Computed values

Compound & Space group & System & Theory & Remark & Surface formation energy [J/m^2] & lab value \\
\hline
ordered In0.5Al0.5P0.25As0.75(010) surface & Cm, no. 8 & t_film = 4.1 Å & DFT (LDA) & - & 0.64 & - \\
silicon dioxide(100) surface & Pna21, no. 33 & t_film = 5.1 Å & PBE+D3(BJ) & doubtful: it includes the strain energy of another functional's geometry & 0.81 & SiO2 (amorphous): mean surface energy 0.26 J/m² (296 K, total surface energy (enthalpy), heat of solution) \\
TiIrSi2 & Pmn21 & (100) surface, 5.9 Å film & DFT-PBEsol & - & 1.65 & - \\
Cd3F2Br4(100) surface & I4/mmm, no. 139 & t_film = 8.1 Å & SevenNet-l3i5+D3(BJ) (machine-learned potential) & - & 0.16 & - \\